Relaxed structures from a DFT study of these cases:
- an O vacancy with added H near the interface of amorphous Al2O3 on SnO(001)
- an O vacancy near the interface of amorphous Al2O3 on SnO(001)

They can include metastable forms and reference structures, such as a clean host or a free molecule. Learned potentials proposed many of the starting structures, and made any amorphous part.

A periodic cell (Al50O123Sn48), relaxed in r2SCAN+rVV10:
221
Lattice="10.7281 0 0 0 10.7281 0 0 0 28.4067" pbc="T T T"
Sn 4.541 4.576 1.645
Sn 9.957 4.701 1.621
Sn 7.142 7.333 1.624
Sn 9.693 10.091 1.64
Sn 7.101 1.925 1.65
Sn 1.764 1.996 1.692
Sn 1.809 7.406 1.802
Sn 4.286 9.953 1.832
O 8.566 3.333 2.674
O 5.662 0.541 2.805
O 0.31 0.713 2.801
O 5.914 5.907 2.794
O 3.225 5.987 2.755
O 8.596 6.021 2.755
O 5.697 8.585 2.806
O 8.388 8.704 2.839
O 0.333 8.771 2.78
O 2.972 0.623 2.947
O 8.333 0.672 2.935
O 5.88 3.222 2.902
O 3.203 3.298 2.875
O 0.508 3.395 2.901
O 0.559 6.085 2.885
O 3.012 8.64 3.109
Sn 7.259 4.621 3.919
Sn 4.453 1.943 4.028
Sn 9.782 2.036 3.965
Sn 1.873 4.668 4.002
Sn 4.509 7.23 4.016
Sn 9.803 7.38 3.956
Sn 7.048 9.991 3.994
Sn 1.603 10.07 4.055
Sn 1.788 1.902 6.505
Sn 7.147 1.871 6.499
Sn 4.581 4.534 6.501
Sn 9.947 4.594 6.488
Sn 7.195 7.243 6.494
Sn 1.833 7.269 6.501
Sn 4.391 9.899 6.507
Sn 9.751 9.955 6.501
O 5.728 0.502 7.606
O 0.367 0.577 7.61
O 3.215 3.208 7.63
O 8.581 3.234 7.573
O 3.25 5.894 7.597
O 8.614 5.921 7.623
O 0.397 8.621 7.593
O 5.767 8.551 7.606
O 3.043 0.528 7.673
O 8.405 0.555 7.71
O 5.896 3.185 7.722
O 0.527 3.259 7.699
O 0.575 5.939 7.682
O 5.938 5.866 7.662
O 3.091 8.57 7.747
O 8.451 8.595 7.702
Sn 4.473 1.847 8.802
Sn 9.833 1.901 8.785
Sn 7.272 4.549 8.785
Sn 1.903 4.575 8.791
Sn 4.52 7.21 8.796
Sn 9.88 7.262 8.791
Sn 1.711 9.934 8.798
Sn 7.075 9.912 8.802
Sn 9.999 4.437 11.233
Sn 1.816 1.764 11.278
Sn 7.152 1.78 11.333
Sn 4.676 4.455 11.286
Sn 1.956 7.198 11.289
Sn 7.189 7.183 11.298
Sn 9.764 9.903 11.289
Sn 4.395 9.822 11.387
O 3.288 3.099 12.337
O 8.699 5.823 12.341
O 0.422 8.523 12.342
O 0.34 0.502 12.372
O 8.627 3.137 12.359
O 0.67 5.837 12.402
O 3.346 5.808 12.37
O 3.03 0.443 12.529
O 5.72 0.438 12.475
O 8.387 0.441 12.524
O 0.586 3.154 12.474
O 6.03 5.792 12.475
O 5.8 8.488 12.467
O 5.944 3.12 12.578
O 8.488 8.481 12.562
O 3.111 8.474 12.659
Sn 9.95 7.142 13.367
Sn 2.001 4.442 13.52
Sn 9.875 1.831 13.618
Sn 7.343 4.468 13.614
Sn 4.471 1.799 13.655
Sn 4.561 7.107 13.684
Sn 7.093 9.841 13.662
Sn 1.702 9.859 13.698
O 10.547 4.659 15.575
Al 10.496 6.644 15.921
O 1.636 6.303 16.148
O 3.213 8.822 16.297
Al 1.366 4.58 16.547
O 10.631 8.271 16.52
O 8.893 6.078 16.837
Al 9.498 4.421 16.983
O 2.606 3.604 17.141
Al 2.575 7.449 17.112
O 0.529 1.728 17.214
O 8.816 0.073 17.256
O 8.6 2.988 17.446
Al 3.818 9.91 17.478
O 5.768 3.986 17.611
Al 9.756 9.283 17.551
O 3.354 0.805 17.827
Al 9.667 1.544 17.787
Al 2.139 2.08 17.782
O 5.57 9.473 17.919
O 0.199 4.727 18.025
O 8.166 8.566 17.951
Al 7.264 10.24 18.12
O 4.018 6.938 18.235
Al 6.966 2.941 18.265
Al 8.223 6.852 18.267
O 6.635 1.241 18.622
O 1.606 7.126 18.63
O 6.549 6.601 18.69
Al 5.405 7.937 18.83
Al 5.775 5.016 18.993
O 2.902 9.385 18.952
O 10.582 9.462 19.142
Al 0.365 5.954 19.311
O 9.524 1.306 19.514
O 9.315 6.241 19.519
O 2.091 1.957 19.637
Al 3.104 6.209 19.612
O 7.092 4.045 19.737
Al 2.911 0.302 19.753
Al 1.425 8.632 19.804
O 7.597 10.164 19.921
O 1.792 5.052 20.151
O 4.508 5.255 20.252
Al 6.336 0.802 20.392
Al 9.434 10.103 20.386
O 4.468 0.607 20.575
O 5.591 8.385 20.576
Al 2.003 3.342 20.741
O 0.428 7.315 20.719
Al 9.92 2.056 21.002
O 2.914 7.384 20.957
O 1.798 10.014 21
O 6.162 2.32 21.345
Al 9.315 6.719 21.298
O 8.833 8.501 21.26
Al 7.189 3.886 21.532
Al 7.12 9.029 21.451
O 0.508 3.073 21.57
O 3.52 3.23 21.663
O 9.966 0.429 21.756
O 8.783 3.163 21.776
O 7.763 5.819 21.815
Al 4.374 7.954 21.82
Al 4.536 1.821 21.888
Al 1.388 6.451 21.995
O 6.72 10.693 22.041
Al 4.256 4.886 22.113
O 10.482 5.607 22.277
O 4.896 6.512 22.625
Al 1.998 9.496 22.66
O 2.546 5.305 22.808
Al 10.036 3.924 22.877
O 5.918 4.344 22.922
O 3.765 9.241 22.874
O 6.78 8.252 23.009
Al 6.631 6.358 23.066
O 1.401 7.863 23.157
Al 7.284 0.617 23.543
Al 10.401 0.584 23.473
O 4.276 1.108 23.475
O 1.266 10.627 23.766
O 10.376 2.299 23.875
O 7.188 2.282 24.038
O 8.846 10.678 24.047
O 9.013 4.418 24.271
Al 4.566 9.988 24.281
Al 2.559 4.835 24.54
Al 5.761 3.361 24.601
O 3.896 3.68 24.569
O 7.051 6.638 24.768
Al 6.829 8.448 24.825
O 6.312 10.407 24.751
Al 1.347 7.458 24.865
Al 3.632 1.841 25.026
O 0.967 4.306 25.091
O 5.031 8.409 25.171
Al 8.294 2.99 25.346
O 2.788 6.443 25.329
O 10.572 6.731 25.392
Al 0.387 2.55 25.508
O 1.994 1.844 25.636
Al 9.984 5.039 25.632
O 3.504 10.623 25.56
Al 1.587 0.006 25.748
O 1.331 8.92 25.747
O 5.196 2.044 25.812
O 6.885 4.031 25.82
Al 8.994 10.6 25.839
O 10.592 0.587 25.904
O 8.37 8.864 25.957
Al 4.219 7.21 26.22
O 7.926 1.196 26.334
Al 6.967 5.714 26.274
Al 6.222 0.752 26.355
O 9.757 3.335 26.381
Al 9.496 7.556 26.611
O 8.672 5.978 26.787
O 5.444 6.223 26.908
Al 3.791 9.997 27.328
O 3.33 8.243 27.357
Al 1.509 8.686 27.541
O 5.434 10.507 27.512
O 2.041 10.407 27.627
O 10.591 8.141 27.825

A periodic cell (Al50O123Sn48), relaxed in r2SCAN+rVV10:
221
Lattice="10.7281 0 0 0 10.7281 0 0 0 28.4067" pbc="T T T"
Sn 7.16 1.976 1.618
Sn 4.529 4.571 1.605
Sn 9.947 4.777 1.596
Sn 7.117 7.382 1.593
Sn 9.719 10.178 1.621
Sn 1.823 2.035 1.67
Sn 1.763 7.448 1.785
Sn 4.308 9.963 1.824
O 5.735 0.548 2.691
O 8.597 3.413 2.66
O 5.866 5.918 2.721
O 3.163 5.997 2.653
O 8.546 6.102 2.713
O 0.378 0.778 2.771
O 5.916 3.234 2.841
O 0.547 3.463 2.799
O 5.673 8.592 2.79
O 0.323 8.836 2.751
O 8.37 8.788 2.752
O 3.042 0.622 2.906
O 8.402 0.757 2.913
O 3.243 3.302 2.881
O 0.502 6.152 2.854
O 3.004 8.651 3.041
Sn 9.84 2.115 3.947
Sn 7.243 4.674 3.892
Sn 9.763 7.454 3.935
Sn 4.518 1.949 4.007
Sn 1.871 4.704 3.969
Sn 4.478 7.22 3.974
Sn 1.628 10.111 4.037
Sn 7.082 10.054 3.964
Sn 1.883 1.919 6.431
Sn 7.266 1.927 6.531
Sn 4.565 4.477 6.46
Sn 9.925 4.675 6.487
Sn 1.775 7.256 6.464
Sn 7.16 7.306 6.477
Sn 4.478 9.847 6.478
Sn 9.797 10.053 6.476
O 5.875 0.473 7.511
O 0.536 0.583 7.467
O 0.635 3.359 7.478
O 3.162 5.82 7.478
O 5.855 5.858 7.526
O 0.37 8.661 7.539
O 3.19 0.472 7.577
O 8.542 6.052 7.596
O 8.433 8.721 7.621
O 3.284 3.139 7.652
O 5.948 3.161 7.712
O 8.649 3.356 7.653
O 0.496 6.007 7.714
O 3.086 8.501 7.66
O 5.767 8.539 7.697
O 8.534 0.67 7.78
Sn 1.88 4.562 8.742
Sn 4.468 7.132 8.75
Sn 1.757 9.953 8.705
Sn 4.541 1.774 8.772
Sn 7.228 4.61 8.791
Sn 9.836 7.353 8.774
Sn 7.138 9.965 8.815
Sn 9.931 1.964 8.855
O 8.46 2.689 10.749
Sn 9.722 4.321 11.084
Sn 1.956 1.591 11.166
Sn 9.85 10.116 11.34
Sn 4.516 4.197 11.426
Sn 7.216 7.088 11.387
Sn 2.097 7.267 11.372
Sn 4.581 9.652 11.656
Sn 7.001 1.824 11.937
O 3.015 0.155 12.213
O 2.918 3.089 12.316
O 3.313 5.719 12.345
O 8.588 8.441 12.349
O 0.454 0.703 12.443
O 0.498 8.713 12.42
O 8.571 5.713 12.492
O 0.748 6.026 12.462
O 0.02 3.394 12.645
O 8.519 0.407 12.714
O 3.283 8.314 12.872
O 5.708 4.925 13.001
O 6.108 7.72 13.024
O 5.808 10.51 13.038
Sn 10.012 7.221 13.29
Sn 1.745 4.386 13.405
O 7.923 2.865 13.515
Sn 1.829 9.965 13.673
Sn 9.837 1.823 13.827
Sn 4.494 6.701 13.892
Sn 7.3 9.498 13.903
Sn 7.423 4.741 14.107
O 10.516 4.804 15.447
Al 10.519 6.79 15.845
O 1.652 6.361 16.124
Sn 4.592 2.897 16.201
Al 1.408 4.606 16.241
O 3.278 8.888 16.358
O 10.713 8.353 16.606
Al 9.502 4.53 16.832
O 8.975 6.209 16.847
O 2.655 3.559 17.016
Al 2.597 7.5 17.054
O 3.607 1.089 17.242
O 8.529 3.108 17.177
O 8.809 0.133 17.344
O 0.537 1.629 17.337
Al 3.854 10.072 17.43
Al 9.603 1.689 17.634
Al 9.766 9.355 17.568
Al 2.144 1.998 17.742
O 5.725 3.717 17.825
O 0.257 4.695 17.885
O 8.186 8.601 18.037
O 5.573 9.521 17.97
O 4.025 6.978 18.236
Al 7.272 10.262 18.166
Al 8.255 6.875 18.27
Al 7.294 2.851 18.52
O 6.558 6.548 18.62
O 1.633 7.196 18.616
O 6.577 1.214 18.671
Al 5.443 7.932 18.776
O 2.781 9.737 18.869
Al 5.81 4.979 19.066
Al 0.394 5.922 19.19
O 10.557 9.51 19.204
O 9.061 2.023 19.303
O 9.337 6.191 19.509
O 2.237 1.903 19.566
Al 3.116 6.251 19.601
O 7.156 4.109 19.803
Al 1.408 8.646 19.78
O 1.827 5.039 20.047
O 7.661 10.179 19.977
Al 2.831 0.267 20.086
O 4.509 5.259 20.247
Al 6.328 0.783 20.438
O 5.603 8.367 20.55
Al 9.403 9.855 20.496
O 4.454 0.596 20.665
Al 2.012 3.337 20.664
O 0.429 7.301 20.708
Al 9.781 2.174 20.846
O 2.929 7.439 20.923
O 1.762 9.943 21.089
O 6.169 2.333 21.335
Al 9.311 6.614 21.297
O 8.788 8.392 21.33
O 0.477 3.041 21.389
O 9.921 0.499 21.526
Al 7.075 9.007 21.483
O 3.503 3.222 21.631
Al 7.184 3.905 21.618
O 7.74 5.797 21.849
Al 4.386 7.959 21.827
Al 4.559 1.858 21.943
O 8.758 3.171 21.856
Al 1.356 6.441 22.005
Al 4.226 4.88 22.12
O 6.691 10.678 22.061
O 10.485 5.557 22.268
O 4.869 6.5 22.614
O 2.522 5.286 22.783
Al 1.988 9.426 22.754
Al 10.041 3.893 22.912
O 5.875 4.338 22.933
O 3.762 9.234 22.892
O 6.712 8.235 23.015
Al 6.596 6.349 23.093
O 1.385 7.81 23.187
Al 10.405 0.631 23.294
O 4.274 1.116 23.497
Al 7.263 0.626 23.559
O 1.204 10.62 23.718
O 10.473 2.305 23.796
O 8.879 0.001 23.952
O 7.144 2.295 24.025
O 8.993 4.388 24.278
Al 4.555 9.965 24.328
Al 2.534 4.815 24.543
Al 5.722 3.352 24.64
O 3.873 3.661 24.566
O 6.31 10.389 24.744
O 7.035 6.629 24.777
Al 6.806 8.44 24.843
Al 1.327 7.432 24.912
Al 3.62 1.806 25.066
O 0.938 4.29 25.068
O 5.012 8.385 25.168
O 2.773 6.417 25.325
Al 8.251 2.976 25.374
O 10.542 6.708 25.38
Al 0.369 2.509 25.502
O 1.984 1.837 25.649
Al 9.959 5.018 25.646
O 3.487 10.623 25.578
O 1.327 8.918 25.742
Al 1.573 0.003 25.818
O 5.188 2.03 25.837
O 6.858 4.025 25.832
Al 9.021 10.599 25.775
O 10.589 0.611 25.921
O 8.371 8.87 25.878
Al 4.193 7.2 26.233
O 7.927 1.19 26.254
Al 6.945 5.706 26.295
Al 6.226 0.74 26.372
O 9.738 3.304 26.361
Al 9.463 7.549 26.593
O 8.652 5.964 26.772
O 5.411 6.197 26.89
O 3.309 8.231 27.351
Al 3.788 9.979 27.432
O 5.46 10.437 27.469
Al 1.486 8.665 27.585
O 2.018 10.393 27.639
O 10.544 8.165 27.777
